Relaxed structures from a DFT study of these cases:
- H2 adsorbed on amorphous Al2O3 with 7.2 OH per nm², carrying the product of O-H* + MoO2Br2 → O-MoO2Br* + HBr
- the reaction MoO2Br* + H2 → MoHO2* + HBr on amorphous Al2O3 with 7.2 OH per nm², carrying the product of O-H* + MoO2Br2 → O-MoO2Br* + HBr
- the reaction MoO2Br* + H2 → MoHOBr(OH)* on amorphous Al2O3 with 7.2 OH per nm², carrying the product of O-H* + MoO2Br2 → O-MoO2Br* + HBr

They can include metastable forms and reference structures, such as a clean host or a free molecule. Learned potentials proposed many of the starting structures, and made any amorphous part.

A slab (Al36BrH15MoO63), relaxed in r2SCAN+rVV10 with the first 52 atoms held:
116
Lattice="10.3634 0 0 -0.0736 10.699 0 0 0 30" pbc="T T F"
H 0.559 4.656 6
H 9.607 0.713 6.198
H 5.632 10.403 6.731
O 0.467 5.129 6.828
O 9.748 10.666 6.761
H 9.216 6.821 7.071
O 5.081 10.394 7.52
H 5.85 3.325 7.611
H 1.074 0.032 7.696
O 8.667 6.339 7.703
O 9.895 2.857 7.856
O 7.309 9.059 7.923
O 7.394 1.112 8.008
O 5.21 2.731 8.013
O 2.407 3.369 8.13
Al 9.449 4.684 8.081
Al 1.776 5.05 8.104
O 2.843 6.349 8.106
Al 8.641 10.293 8.097
O 1.708 0.529 8.281
Al 1.059 2.227 8.485
Al 5.694 1.061 8.626
O 7.882 4.029 8.639
O 9.609 8.793 8.656
Al 8.473 2.212 8.85
Al 5.698 9.097 8.78
Al 8.071 7.672 8.858
O 3.776 9.044 9.201
Al 3.864 3.176 9.336
O 0.419 4.942 9.326
O 9.387 0.712 9.424
Al 3.141 7.388 9.432
O 4.031 1.361 9.509
O 6.329 7.542 9.528
Al 2.936 10.63 9.5
O 5.972 10.427 9.972
Al 6.879 4.149 10.114
O 0.801 2.328 10.245
O 5.134 4.168 10.174
Al 10.305 8.272 10.16
O 1.593 7.613 10.329
O 9.011 7.104 10.36
O 7.605 2.534 10.503
O 2.728 4.054 10.619
Al 0.226 0.58 10.739
O 4.096 6.629 10.674
Al 0.954 4.024 10.782
O 1.936 10.629 10.955
O 7.274 5.504 11.122
Al 5.875 6.843 11.183
O 9.971 9.604 11.252
Al 4.009 4.947 11.604
Al 5.897 10.114 11.631
Al 8.892 5.933 11.708
O 10.072 4.561 11.968
Al 8.003 1.814 12.092
Al 1.983 7.279 12.076
O 9.723 1.319 12.199
O 6.366 8.442 12.182
O 4.391 10.552 12.438
O 6.886 0.541 12.583
O 2.464 5.651 12.563
O 5.235 5.969 12.621
O 0.276 7.445 12.69
Al 2.566 10.407 12.724
O 4.468 3.61 12.818
Al 10.095 9.153 12.905
O 2.752 8.517 13.056
O 2.257 1.498 13.228
O 7.59 3.094 13.207
O 8.623 5.933 13.52
O 0.891 10.249 13.536
Al 0.382 1.235 13.698
Al 3.469 2.558 13.803
Al 5.986 3.351 13.804
Al 9.713 4.383 13.844
Al 7.05 8.512 13.859
O 8.799 8.639 13.95
Al 5.306 0.247 13.999
Al 2.253 5.424 14.295
Al 5.126 6.157 14.324
O 0.159 2.883 14.382
O 5.033 1.919 14.491
Al 9.95 7.078 14.482
O 0.556 5.547 14.574
O 3.651 10.163 14.734
O 2.579 3.747 14.819
O 6.487 7.151 14.794
O 6.522 9.971 14.773
O 9.376 0.81 14.914
H 1.653 3.364 14.919
O 6.026 4.728 14.935
O 3.487 6.57 14.878
Al 2.84 8.385 14.929
Al 7.637 5.652 15.103
O 0.982 8.084 15.211
O 8.635 4.177 15.378
H 3.363 10.581 15.566
Al 7.96 10.628 15.643
Al 9.133 2.495 15.651
O 8.835 6.783 15.943
H 0.807 8.488 16.073
O 7.573 1.602 16.249
O 2.217 1.19 16.273
H 8.523 7.63 16.337
O 3.154 8.683 16.632
H 6.861 1.904 16.814
O 8.319 9.395 16.8
O 10.146 2.34 17.159
H 3.009 7.985 17.27
H 9.054 9.573 17.399
Mo 1.118 1.23 17.586
O 0.435 10.356 17.82
Br 2.251 1.987 19.571
H 5.148 5.505 23.738
H 5.578 4.902 23.77

A slab (Al36BrH15MoO63), relaxed in r2SCAN+rVV10 with the first 52 atoms held:
116
Lattice="10.3634 0 0 -0.0736 10.699 0 0 0 30" pbc="T T F"
H 0.559 4.656 6
H 9.607 0.713 6.198
H 5.632 10.403 6.731
O 0.467 5.129 6.828
O 9.748 10.666 6.761
H 9.216 6.821 7.071
O 5.081 10.394 7.52
H 5.85 3.325 7.611
H 1.074 0.032 7.696
O 8.667 6.339 7.703
O 9.895 2.857 7.856
O 7.309 9.059 7.923
O 7.394 1.112 8.008
O 5.21 2.731 8.013
O 2.407 3.369 8.13
Al 9.449 4.684 8.081
Al 1.776 5.05 8.104
O 2.843 6.349 8.106
Al 8.641 10.293 8.097
O 1.708 0.529 8.281
Al 1.059 2.227 8.485
Al 5.694 1.061 8.626
O 7.882 4.029 8.639
O 9.609 8.793 8.656
Al 8.473 2.212 8.85
Al 5.698 9.097 8.78
Al 8.071 7.672 8.858
O 3.776 9.044 9.201
Al 3.864 3.176 9.336
O 0.419 4.942 9.326
O 9.387 0.712 9.424
Al 3.141 7.388 9.432
O 4.031 1.361 9.509
O 6.329 7.542 9.528
Al 2.936 10.63 9.5
O 5.972 10.427 9.972
Al 6.879 4.149 10.114
O 0.801 2.328 10.245
O 5.134 4.168 10.174
Al 10.305 8.272 10.16
O 1.593 7.613 10.329
O 9.011 7.104 10.36
O 7.605 2.534 10.503
O 2.728 4.054 10.619
Al 0.226 0.58 10.739
O 4.096 6.629 10.674
Al 0.954 4.024 10.782
O 1.936 10.629 10.955
O 7.274 5.504 11.122
Al 5.875 6.843 11.183
O 9.971 9.604 11.252
Al 4.009 4.947 11.604
Al 5.899 10.114 11.631
Al 8.892 5.933 11.708
O 10.072 4.561 11.968
Al 8.003 1.814 12.092
Al 1.983 7.279 12.076
O 9.724 1.319 12.199
O 6.367 8.441 12.182
O 4.392 10.552 12.439
O 6.888 0.541 12.583
O 2.464 5.651 12.562
O 5.235 5.969 12.62
O 0.277 7.446 12.691
Al 2.566 10.407 12.725
O 4.468 3.61 12.818
Al 10.095 9.154 12.905
O 2.753 8.516 13.056
O 2.257 1.498 13.228
O 7.591 3.094 13.208
O 8.623 5.933 13.519
O 0.891 10.248 13.536
Al 0.382 1.234 13.698
Al 3.469 2.558 13.803
Al 5.987 3.351 13.803
Al 9.712 4.382 13.843
Al 7.05 8.511 13.86
Al 5.303 0.247 14.001
O 8.799 8.639 13.95
Al 2.252 5.423 14.295
Al 5.127 6.156 14.324
O 0.16 2.883 14.382
O 5.033 1.919 14.491
Al 9.95 7.077 14.481
O 0.556 5.546 14.573
O 3.644 10.167 14.733
O 2.576 3.746 14.817
O 6.487 7.151 14.794
O 6.521 9.971 14.772
O 9.375 0.81 14.914
H 1.648 3.363 14.912
O 6.026 4.727 14.935
O 3.488 6.568 14.878
Al 2.84 8.384 14.928
Al 7.638 5.652 15.104
O 0.984 8.082 15.213
O 8.635 4.176 15.378
H 3.347 10.593 15.559
Al 7.959 10.628 15.642
Al 9.134 2.495 15.652
O 8.836 6.784 15.943
H 0.814 8.47 16.083
O 7.572 1.602 16.248
O 2.22 1.185 16.279
H 8.523 7.631 16.336
O 3.161 8.677 16.631
H 6.859 1.906 16.81
O 8.315 9.395 16.8
O 10.147 2.34 17.159
H 3.042 7.966 17.261
H 9.047 9.571 17.403
Mo 1.117 1.229 17.59
O 0.432 10.358 17.827
Br 2.244 1.989 19.578
H 9.669 6.477 22.063
H 10.073 7.098 22.096

A slab (Al36H14MoO63), relaxed in r2SCAN+rVV10 with the first 52 atoms held:
114
Lattice="10.3634 0 0 -0.0736 10.699 0 0 0 30" pbc="T T F"
H 0.559 4.656 6
H 9.607 0.713 6.198
H 5.632 10.403 6.731
O 0.467 5.129 6.828
O 9.748 10.666 6.761
H 9.216 6.821 7.071
O 5.081 10.394 7.52
H 5.85 3.325 7.611
H 1.074 0.032 7.696
O 8.667 6.339 7.703
O 9.895 2.857 7.856
O 7.309 9.059 7.923
O 7.394 1.112 8.008
O 5.21 2.731 8.013
O 2.407 3.369 8.13
Al 9.449 4.684 8.081
Al 1.776 5.05 8.104
O 2.843 6.349 8.106
Al 8.641 10.293 8.097
O 1.708 0.529 8.281
Al 1.059 2.227 8.485
Al 5.694 1.061 8.626
O 7.882 4.029 8.639
O 9.609 8.793 8.656
Al 8.473 2.212 8.85
Al 5.698 9.097 8.78
Al 8.071 7.672 8.858
O 3.776 9.044 9.201
Al 3.864 3.176 9.336
O 0.419 4.942 9.326
O 9.387 0.712 9.424
Al 3.141 7.388 9.432
O 4.031 1.361 9.509
O 6.329 7.542 9.528
Al 2.936 10.63 9.5
O 5.972 10.427 9.972
Al 6.879 4.149 10.114
O 0.801 2.328 10.245
O 5.134 4.168 10.174
Al 10.305 8.272 10.16
O 1.593 7.613 10.329
O 9.011 7.104 10.36
O 7.605 2.534 10.503
O 2.728 4.054 10.619
Al 0.226 0.58 10.739
O 4.096 6.629 10.674
Al 0.954 4.024 10.782
O 1.936 10.629 10.955
O 7.274 5.504 11.122
Al 5.875 6.843 11.183
O 9.971 9.604 11.252
Al 4.009 4.947 11.604
Al 5.899 10.114 11.632
Al 8.892 5.933 11.708
O 10.072 4.561 11.968
Al 8.002 1.815 12.091
Al 1.983 7.279 12.077
O 9.723 1.319 12.198
O 6.366 8.441 12.181
O 4.392 10.552 12.438
O 6.89 0.54 12.582
O 2.463 5.65 12.561
O 5.235 5.968 12.62
O 0.277 7.447 12.692
Al 2.566 10.406 12.726
O 4.466 3.609 12.819
Al 10.095 9.153 12.905
O 2.753 8.516 13.057
O 2.256 1.498 13.232
O 7.592 3.094 13.208
O 8.624 5.933 13.52
O 0.89 10.249 13.535
Al 0.38 1.236 13.694
Al 3.469 2.558 13.807
Al 5.987 3.35 13.803
Al 9.713 4.383 13.844
Al 7.049 8.51 13.859
Al 5.298 0.244 14.003
O 8.798 8.64 13.95
Al 2.252 5.424 14.293
Al 5.127 6.154 14.323
O 0.158 2.882 14.382
O 5.034 1.918 14.491
Al 9.952 7.08 14.485
O 0.556 5.548 14.575
O 3.638 10.17 14.731
O 2.577 3.748 14.819
O 6.487 7.15 14.793
O 6.517 9.969 14.77
O 9.385 0.805 14.922
H 1.65 3.365 14.918
O 6.027 4.726 14.935
O 3.488 6.566 14.876
Al 2.843 8.384 14.931
Al 7.638 5.653 15.104
O 0.985 8.085 15.218
O 8.637 4.178 15.381
H 3.34 10.606 15.553
Al 7.956 10.627 15.637
Al 9.133 2.495 15.654
O 8.835 6.785 15.944
H 0.81 8.486 16.082
O 7.566 1.603 16.234
O 2.313 1.195 16.337
H 8.518 7.633 16.334
O 3.181 8.67 16.629
H 6.839 1.911 16.775
O 8.305 9.394 16.797
O 10.146 2.316 17.159
H 3.046 7.963 17.26
H 9.058 9.558 17.378
Mo 1.094 1.16 17.542
O 0.454 10.269 17.775
H 1.858 1.618 19.012

A slab (Al36BrH15MoO63), relaxed in r2SCAN+rVV10 with the first 52 atoms held:
116
Lattice="10.3634 0 0 -0.0736 10.699 0 0 0 30" pbc="T T F"
H 0.559 4.656 6
H 9.607 0.713 6.198
H 5.632 10.403 6.731
O 0.467 5.129 6.828
O 9.748 10.666 6.761
H 9.216 6.821 7.071
O 5.081 10.394 7.52
H 5.85 3.325 7.611
H 1.074 0.032 7.696
O 8.667 6.339 7.703
O 9.895 2.857 7.856
O 7.309 9.059 7.923
O 7.394 1.112 8.008
O 5.21 2.731 8.013
O 2.407 3.369 8.13
Al 9.449 4.684 8.081
Al 1.776 5.05 8.104
O 2.843 6.349 8.106
Al 8.641 10.293 8.097
O 1.708 0.529 8.281
Al 1.059 2.227 8.485
Al 5.694 1.061 8.626
O 7.882 4.029 8.639
O 9.609 8.793 8.656
Al 8.473 2.212 8.85
Al 5.698 9.097 8.78
Al 8.071 7.672 8.858
O 3.776 9.044 9.201
Al 3.864 3.176 9.336
O 0.419 4.942 9.326
O 9.387 0.712 9.424
Al 3.141 7.388 9.432
O 4.031 1.361 9.509
O 6.329 7.542 9.528
Al 2.936 10.63 9.5
O 5.972 10.427 9.972
Al 6.879 4.149 10.114
O 0.801 2.328 10.245
O 5.134 4.168 10.174
Al 10.305 8.272 10.16
O 1.593 7.613 10.329
O 9.011 7.104 10.36
O 7.605 2.534 10.503
O 2.728 4.054 10.619
Al 0.226 0.58 10.739
O 4.096 6.629 10.674
Al 0.954 4.024 10.782
O 1.936 10.629 10.955
O 7.274 5.504 11.122
Al 5.875 6.843 11.183
O 9.971 9.604 11.252
Al 4.009 4.947 11.604
Al 5.9 10.115 11.632
Al 8.891 5.932 11.708
O 10.073 4.562 11.969
Al 8.004 1.814 12.092
Al 1.983 7.279 12.076
O 9.724 1.319 12.199
O 6.367 8.441 12.181
O 4.393 10.551 12.439
O 6.892 0.539 12.582
O 2.463 5.65 12.562
O 5.235 5.969 12.62
O 0.279 7.448 12.694
Al 2.566 10.407 12.726
O 4.468 3.611 12.817
Al 10.094 9.155 12.905
O 2.754 8.515 13.056
O 2.255 1.499 13.224
O 7.59 3.093 13.208
O 8.624 5.934 13.519
O 0.891 10.248 13.537
Al 0.381 1.234 13.699
Al 3.468 2.559 13.799
Al 5.986 3.349 13.804
Al 9.715 4.384 13.845
Al 7.049 8.511 13.858
Al 5.297 0.245 14.005
O 8.798 8.639 13.951
Al 2.253 5.423 14.293
Al 5.126 6.155 14.323
O 0.158 2.882 14.384
O 5.029 1.919 14.489
Al 9.951 7.08 14.483
O 0.557 5.548 14.575
O 3.631 10.172 14.728
O 2.577 3.746 14.817
O 6.487 7.15 14.794
O 6.514 9.967 14.771
O 9.372 0.808 14.914
H 1.651 3.362 14.917
O 6.026 4.727 14.935
O 3.487 6.566 14.877
Al 2.842 8.384 14.928
Al 7.638 5.653 15.103
O 0.987 8.085 15.22
O 8.636 4.179 15.379
H 3.33 10.611 15.545
Al 9.128 2.495 15.65
Al 7.951 10.63 15.64
O 8.836 6.785 15.944
H 0.807 8.486 16.082
O 7.566 1.605 16.24
O 2.198 1.185 16.257
H 8.519 7.632 16.335
O 3.188 8.668 16.629
H 6.853 1.895 16.81
O 8.303 9.396 16.799
O 10.135 2.334 17.162
H 3.058 7.955 17.254
H 9.038 9.571 17.399
H 4.838 10.586 17.383
H 4.914 0.628 17.471
Mo 1.106 1.219 17.578
O 0.426 10.344 17.809
Br 2.249 1.964 19.56

A slab (Al36BrH15MoO63), relaxed in r2SCAN+rVV10 with the first 52 atoms held:
116
Lattice="10.3634 0 0 -0.0736 10.699 0 0 0 30" pbc="T T F"
H 0.559 4.656 6
H 9.607 0.713 6.198
H 5.632 10.403 6.731
O 0.467 5.129 6.828
O 9.748 10.666 6.761
H 9.216 6.821 7.071
O 5.081 10.394 7.52
H 5.85 3.325 7.611
H 1.074 0.032 7.696
O 8.667 6.339 7.703
O 9.895 2.857 7.856
O 7.309 9.059 7.923
O 7.394 1.112 8.008
O 5.21 2.731 8.013
O 2.407 3.369 8.13
Al 9.449 4.684 8.081
Al 1.776 5.05 8.104
O 2.843 6.349 8.106
Al 8.641 10.293 8.097
O 1.708 0.529 8.281
Al 1.059 2.227 8.485
Al 5.694 1.061 8.626
O 7.882 4.029 8.639
O 9.609 8.793 8.656
Al 8.473 2.212 8.85
Al 5.698 9.097 8.78
Al 8.071 7.672 8.858
O 3.776 9.044 9.201
Al 3.864 3.176 9.336
O 0.419 4.942 9.326
O 9.387 0.712 9.424
Al 3.141 7.388 9.432
O 4.031 1.361 9.509
O 6.329 7.542 9.528
Al 2.936 10.63 9.5
O 5.972 10.427 9.972
Al 6.879 4.149 10.114
O 0.801 2.328 10.245
O 5.134 4.168 10.174
Al 10.305 8.272 10.16
O 1.593 7.613 10.329
O 9.011 7.104 10.36
O 7.605 2.534 10.503
O 2.728 4.054 10.619
Al 0.226 0.58 10.739
O 4.096 6.629 10.674
Al 0.954 4.024 10.782
O 1.936 10.629 10.955
O 7.274 5.504 11.122
Al 5.875 6.843 11.183
O 9.971 9.604 11.252
Al 4.009 4.947 11.604
Al 5.895 10.116 11.633
Al 8.891 5.933 11.707
O 10.069 4.56 11.964
Al 8.006 1.813 12.091
Al 1.983 7.279 12.079
O 9.726 1.315 12.202
O 6.365 8.442 12.183
O 4.391 10.55 12.45
O 6.888 0.541 12.584
O 2.466 5.652 12.566
O 5.24 5.965 12.616
O 0.276 7.447 12.691
Al 2.564 10.401 12.717
O 4.47 3.607 12.817
Al 10.092 9.154 12.904
O 2.746 8.521 13.06
O 2.267 1.484 13.245
O 7.594 3.094 13.204
O 8.621 5.934 13.517
O 0.893 10.242 13.534
Al 0.386 1.228 13.705
Al 3.474 2.56 13.807
Al 5.991 3.35 13.802
Al 9.711 4.378 13.838
Al 7.052 8.512 13.86
Al 5.309 0.246 14.011
O 8.798 8.639 13.951
Al 2.254 5.431 14.304
Al 5.13 6.155 14.317
O 0.162 2.88 14.375
O 5.037 1.92 14.495
Al 9.951 7.072 14.477
O 0.553 5.537 14.567
O 2.579 3.748 14.819
O 6.484 7.155 14.798
O 6.53 9.971 14.778
O 3.687 10.134 14.774
O 9.39 0.807 14.926
H 1.649 3.368 14.912
O 6.03 4.728 14.931
O 3.499 6.578 14.866
Al 2.817 8.377 14.939
Al 7.64 5.651 15.103
O 0.978 8.064 15.212
O 8.636 4.176 15.372
H 3.34 10.58 15.571
Al 7.971 10.628 15.648
Al 9.143 2.499 15.655
O 8.837 6.782 15.942
H 0.904 8.227 16.165
O 2.219 1.135 16.323
O 7.585 1.604 16.25
H 8.526 7.629 16.335
O 2.919 8.567 16.686
H 6.864 1.901 16.806
O 8.296 9.398 16.818
O 10.162 2.383 17.154
H 3.747 8.662 17.154
H 9.037 9.566 17.413
H 4.809 0.717 17.483
Mo 1.105 1.256 17.625
H 5.353 0.243 17.668
O 0.369 10.42 17.919
Br 2.252 2.04 19.591
